Calculations on TiCo6Ge6 in P6/mmm with DFT-LDA (remark: doubtful: it includes the strain energy of another functional's geometry) yield a formation energy of -0.29 eV/atom.

With DFT (PBE), we obtain for Zr3Cu4Si2 in P-62m (remark: doubtful: it includes the strain energy of another functional's geometry) a formation energy of -0.54 eV/atom.

Calculations on monoclinic ordered W<sub>0.5</sub>Mo<sub>0.5</sub>STe in Pm, no. 6 with optB86b-vdW (remark: doubtful: it includes the strain energy of another functional's geometry) yield a formation energy of -0.46 eV/atom.

With SCAN, we obtain for monoclinic ordered Sn<sub>0.5</sub>Ge<sub>0.5</sub>SSe in Pm, no. 6 (remark: doubtful: it includes the strain energy of another functional's geometry) a formation energy of -0.27 eV/atom.

With PET-OMat-S (machine-learned potential), we obtain for monoclinic InGaAlN<sub>3</sub> in Cm, no. 8 a formation energy of -0.61 eV/atom.

With r²SCAN+D3(BJ)+SOC, we obtain for a sheet of Y2GeI2 in R-3m (1 layer) (remark: doubtful: it includes the strain energy of another functional's geometry) a formation energy of -1.56 eV/atom.

With SevenNet-l3i5 (machine-learned potential), we obtain for hexagonal GeO<sub>2</sub> in P6<sub>3</sub>/mmc, no. 194 a formation energy of -1.50 eV/atom. When GeO2 (phase not stated) is measured, the formation enthalpy is -538 kJ/mol (298 K).

Calculations on trigonal ordered InP<sub>0.5</sub>Sb<sub>0.5</sub> in P3m1, no. 156 with DFT (PBE) yield a formation energy of -0.12 eV/atom.

With PET-OMat-S (machine-learned potential), we obtain for LiMg2Sn in Cm a formation energy of -0.13 eV/atom.

Calculations on orthorhombic ordered Pb<sub>3</sub>Cd<sub>0.5</sub>Hg<sub>0.5</sub>SeTe<sub>3</sub> in Imm2, no. 44 with DFT (PBE) yield a formation energy of -0.37 eV/atom.

Calculations on rhombohedral ordered PbS<sub>0.5</sub>Se<sub>0.5</sub> in R-3m, no. 166 with DFT (PBEsol) yield a formation energy of -0.55 eV/atom.

With DFT (PBEsol), we obtain for rock-salt EuO a formation energy of -2.94 eV/atom. As measured, it has a formation enthalpy of -607.92 kJ/mol (298 K).